DFT results

crystal & space group & case & theory & remark & result \\
\hline
Ge2 Pr2 Sn1 & P4/mbm & - & PBEsol & doubtful: the run may have ended in a false, metastable or unconverged electronic or spin state & density of states within about 0.4 eV of the Fermi energy 2.843 states/eV per atom; spin polarisation in the vicinity of the Fermi level 81.47 %; largest on-site spin moment 1.996 μB \\
Br1 N1 Zr1 & - & two-dimensional (2D) nanosheet & LDA & - & unit cell dimension a 3.566 Å; unit-cell parameter b 4.069 Å; thickness d from the bottommost to the topmost atom 5.879 Å \\
orthorhombic CrB & - & neutral Cr-on-B antisite, 24-atom cell & r2SCAN & - & largest atomic shift in the host crystal 0.145 Å \\
Ba2SrZrSn2O9 & P3m1 & - & MACE-MPA-0 (machine-learned potential) & - & Voigt–Reuss–Hill shear modulus 82.31 GPa; E$_{VRH}$ 205.8 GPa; frequency of the highest optical mode at Γ in the computed cell 733.9 cm⁻¹; mixing energy relative to Ba$_2$SrZr$_3$O$_9$ and Ba$_2$SrSn$_3$O$_9$ in the P$\bar{3}$m1 structure -13.91 meV/atom \\
Sn2S3Se & Imm2 & P substituting for S (site 3 of 3), 1 in 12 & r2SCAN+rVV10 & doubtful: it includes the strain energy of another functional's geometry & substitution energy E$_{sub}$ 2.33 eV \\
Ga2 Nb1 Ti1(110) surface & Pmmm & 11.4 Å film & PBE & - & density of states within about 0.2 eV of the Fermi energy 0.882 states/eV per atom \\
Mo1 Na1 O2(11$\bar{2}$0) surface & R$\bar{3}$m & 5.7 Å film & PBE & - & IP 1.95 eV \\
W2GeSi3 & Amm2 & (010) surface, 11.5 Å film & PBEsol & doubtful: it includes the strain energy of another functional's geometry & specific surface energy 2.40 J/m2 \\
AlGa3PSb3 & Pm & - & PBEsol & - & density 4.958 g/cm3; mean nearest-neighbor separation 2.510 Å; unit cell dimension a 7.298 Å; unit-cell parameter b 4.215 Å; unit cell dimension c 7.298 Å; ∠(a, c) of the conventional cell 109.4 ° \\
MoWSi4 & Cmmm & (010) surface, 11.7 Å film & optB86b-vdW & doubtful: it includes the strain energy of another functional's geometry & specific surface energy 2.70 J/m2 \\
In3PSb2 & Imm2 & (010) surface, 6.7 Å film & PBEsol & - & mean nearest-neighbor separation 2.662 Å; z$_{max}$ − z$_{min}$ of the slab's atomic positions 5.040 Å; minimum interatomic distance 2.571 Å \\
O2 Si1 & - & slab cut parallel to the (001) plane, about 8 Å thick & PBE & - & unit cell dimension a 4.236 Å; mean nearest-neighbor separation 1.703 Å; thickness d from the bottommost to the topmost atom 7.006 Å \\